DFT results

monoclinic AlNbO4 (P2/c, no. 13)
functional: DFT (r2SCAN)
transverse elastic wave velocity in the polycrystal: 4.355 km/s
Debye temperature from elastic wave velocities: 672.5 K